{"compound": "HfS3", "space_group": "P21/m, #11", "system": "Ge_S defect (site 3 of 3), substitution level 1/24", "experiment": "undoped HfS3 (ZrSe3 type, P21/m): optical gap 2.8 eV (optical absorption)", "method": "DD-RSH-CAM", "remark": "doubtful", "computed max. energy gap near E_F [eV]": 0.896}